NH3 adsorbed on the hydroxylated monoclinic ZrO2 (001) surface (7.5 bridging OH/nm²), coverage 0.93 per nm², intact
functional: r2SCAN+rVV10
shortest bond from adsorbate N to surface Zr: 2.41 Å
shortest hydrogen bond (N-H···O, from the adsorbate's H to the acceptor): 2.21 Å
largest change in N-H bond length on adsorption: 0.009 Å